{"compound": "Cs8OCl3F3", "space_group": "R-3m, #166", "method": "r2SCAN+rVV10", "Cs 5p electron count per atom (filled states)": 5.9, "occupied Cs 5p band center relative to the valence band maximum [eV]": -8.45, "O 2p electron count per atom (filled states)": 5.4, "occupied O 2p band center relative to the valence band maximum [eV]": -0.06, "Cl 3p electron count per atom (filled states)": 5.8, "occupied Cl 3p band center relative to the valence band maximum [eV]": -2.89}
{"compound": "Cs2CaPaSe4", "space_group": "P2/m, #10", "method": "r2SCAN+rVV10", "Cs 5p electron count per atom (filled states)": 6.0, "occupied Cs 5p band center relative to the valence band maximum [eV]": -9.64, "Pa 6d electron count per atom (filled states)": 2.4, "Pa 5f electron count per atom (filled states)": 1.8, "occupied Pa 5f band center relative to the valence band maximum [eV]": -0.96, "Se 4p electron count per atom (filled states)": 4.9}
{"compound": "KSnAsTe3", "space_group": "P21/m", "method": "r2SCAN+rVV10", "Te 5p electron count per atom (filled states)": 4.4, "occupied Te 5p band center relative to the valence band maximum [eV]": -2.78}
{"compound": "Se", "space_group": "C222_1, #20", "method": "r2SCAN+rVV10", "Se 4p electron count per atom (filled states)": 4.1, "occupied Se 4p band center relative to the valence band maximum [eV]": -2.98}